InAl3Sb4 (P3m1), +2% biaxial strain in the (11-20) plane / r²SCAN / volume: 32 Å³ per atom
HfWSn (I4/mmm) / r²SCAN / volume: 20 Å³ per atom